First-principles data

Co3Ag (space group P-6m2), in the Co3Pd lattice by PBEsol -> computed band gap 0.0 eV
hafnium disulfide (HfS2), freestanding sheet by HSEsol -> computed band gap 2.1 eV
YNb (space group Pm-3m) by r2SCAN -> computed band gap 0.0 eV
In2GaAl3S9, freestanding sheet by HSEsol -> computed band gap 2.5 eV
La2TiCoO6 (space group Fm-3m), at 4 GPa by PBEsol+U -> computed band gap 0.0 eV
PtZrSSe3, sheet, +1.5% biaxial strain in its plane by PBEsol -> computed band gap 0.7 eV
TiGeSi (space group F222), uniaxial [001] strain of -1.5% by PBE -> computed band gap 0.0 eV
Pd2NiPtGe4 (space group Pm) by TPSS -> computed band gap 0.0 eV
Ba2Ag2CSe (space group P-6m2) by HSE06 -> computed band gap 0.0 eV
ordered GaSe0.5S0.5 (space group P-6m2), P-6m2 ordering, 33% unlike pairs by optB88-vdW -> computed band gap 1.0 eV
FeIr3 (space group Pm-3m) by optB88-vdW (remark: not the ground state) -> computed band gap 0.0 eV
BaTa3O6 (space group R3m) by PBEsol -> computed band gap 0.0 eV
Sc2TaNbN4 (space group P-6m2) by PBEsol -> computed band gap 0.0 eV
LaScAl2O6 (space group R32) by HSE06 -> computed band gap 5.5 eV
TiCoNiSi6 (space group I4mm), external pressure of 6 GPa by r2SCAN -> computed band gap 0.0 eV
CdZnSn2O6 (space group R3), +1% biaxial strain parallel to (0001), zero out-of-plane strain by PBE0@PBE -> computed band gap 3.5 eV
ordered InSe0.5S0.5 (space group P-3m1), (0001)-plane biaxial strain: +0.5% by PBE+D3(BJ) -> computed band gap 0.5 eV
hafnium silicon telluride (HfSiTe) (space group P4/nmm) by r2SCAN+rVV10 -> computed band gap 0.0 eV
GeTiO3 (space group Pm-3m) by GW (G₀W₀@PBE) -> computed band gap 3.1 eV
ordered Ge0.625Si0.375 (space group Pm) by r2SCAN -> computed band gap 0.5 eV
barium germanate (BaGeO3) (space group R32), in the PbGeO3 lattice by HSE06@PBE -> computed band gap 2.7 eV
ordered InTe0.5S0.5 (space group Fmmm), (001)-plane biaxial strain: -0.8% by LDA -> computed band gap 0.0 eV
Hf2ZrSiO8 (space group I-4m2), +1.5% biaxial strain parallel to (001), zero out-of-plane strain by HSE06 -> computed band gap 5.9 eV
AlOCl, sheet by PBEsol -> computed band gap 5.9 eV